DFT results

formula, space group, theory, remark, heat of formation [eV per atom], experimental value
Zr8Cu, I4/mmm, PET-MAD-S 1.6 (machine-learned potential), doubtful: it relaxed to a cell whose proportions differ from the given one's by over 8%, 0.1, -
Mn3IrSi, P213, DFT-r2SCAN, doubtful, -0.4, -
Nb2WGe6, C222, AM05, doubtful: it includes the strain energy of another functional's geometry, -0.3, -
SrBiO3, R-3, rVV10, doubtful: it includes the strain energy of another functional's geometry, -2.0, -
LaPdSi, P63/mmc, MS-PBEl, doubtful: it includes the strain energy of another functional's geometry, -0.9, -
lead sesquioxide, Pnma, r2SCAN+rVV10, -, -1.1, "Pb2O3 (P21/c): formation enthalpy = -491.7 kJ/mol, or -1.019 eV/atom (298 K)"
AuAg2S2, I4/mmm, DFT-r2SCAN, -, -0.1, -
monoclinic BaBiO3, C2/m, rVV10, doubtful: it includes the strain energy of another functional's geometry, -2.0, -
Nb10Se3O, Amm2, MACE-MPA-0 (machine-learned potential), doubtful: it includes the strain energy of another functional's geometry, -0.5, -
Co4NiPtAl6, C2/m, DFT-r2SCAN, -, -0.7, -
HfPt2, I4/mmm, PET-OMAD-S (machine-learned potential), -, -1.0, -
GaAl4N2As3, R3m, DFT-HSE06, doubtful: it includes the strain energy of another functional's geometry, -0.4, -
BaPt4Si4, I4/m, MS0, doubtful: it includes the strain energy of another functional's geometry, -0.8, -
ordered Pt2Al0.5Ga0.5, Pmc21, DFT-HSE06, doubtful: it includes the strain energy of another functional's geometry, -0.8, -
Fe2Rh3Cu, P-3m1, MACE-MPA-0 (machine-learned potential), -, 0.0, -
Ti2Pt2GeSi, R3m, DFT-PBEsol, -, -0.9, -
Cu8TiPt2, Cm, optPBE-vdW, doubtful: it includes the strain energy of another functional's geometry, -0.1, -
Ba2Au6ZnGa, R-3m, DFT-PBEsol, -, -0.5, -
Ca2Pd3, P4/mbm, r2SCAN+SOC, doubtful: it includes the strain energy of another functional's geometry, -0.6, -
Na5LiBi2O8, Cmmm, DFT (LDA), doubtful: it includes the strain energy of another functional's geometry, -1.6, -
W2MoCrC3N, P1, DFT-HSE06, doubtful: it includes the strain energy of another functional's geometry, 0.0, -
Cs2Tl3IBr4, Cm, DFT-PBEsol, -, -1.2, -
K2HSBr, P21/m, PBEsol+D3(BJ), doubtful: it includes the strain energy of another functional's geometry, -1.3, -
MgSn4ZnO6, Cm, DFT-r2SCAN, doubtful: it includes the strain energy of another functional's geometry, -1.5, -